Compound	Space group	System	Functional	Remark	Result
Al6P5As	P-4m2	at p = 3 GPa	PET-OMat-S (machine-learned potential)	-	cell volume per atom 20.6 A^3/atom
NbWS2Se2	-	sheet, biaxially strained in plane by +0.8%	DFT (PBE)	doubtful	vacuum work function 5.42 eV